DFT results

Sb2AsS2 in C2/m, sheet, 1 layer
functional: r2SCAN+D3(BJ)+SOC
ionisation energy: 4.60 eV

trigonal CsAgSnCl₆ (112̄0) in P312, 6.8 Å thick
functional: HSEsol
ionisation energy: 7.44 eV

Ga2TeS, neutral S vacancy in a sheet, 32-atom cell
functional: N12
ionisation energy: 5.00 eV

monoclinic Ga₆PAs₅ (100) in C2, 6.0 Å thick
functional: HSE12
ionisation energy: 5.68 eV

monoclinic RuSeTe (001) in P2₁/c, 12.3 Å thick
functional: MGGAC
ionisation energy: 5.15 eV

orthorhombic SrCuCo₂F₈ (100) in Cmmm, 10.2 Å thick
functional: HSE06
ionisation energy: 7.40 eV

NpSeO5 in P21/m, sheet, 2 layers
functional: r2SCAN+D3(BJ)
ionisation energy: 6.58 eV

ScBiO3 in Pnma, (100) surface, 8.8 Å film
functional: HSE06
ionisation energy: 6.08 eV

triclinic ordered MgPbSe₁.₅Te₀.₅ (010) in P1, 4.2 Å thick
functional: MS1
ionisation energy: 5.26 eV

monoclinic ScWN₃ (001) in P2₁/m, 7.5 Å thick
functional: HSE06
ionisation energy: 6.07 eV

monoclinic BiIn₃S₆ (010) in P2₁/m, 3.9 Å thick
functional: LDA
ionisation energy: 6.15 eV

trigonal RbTlZn₂Sb₂ (112̄0) in P3̄m1, 9.0 Å thick
functional: MS-B86bl
ionisation energy: 3.71 eV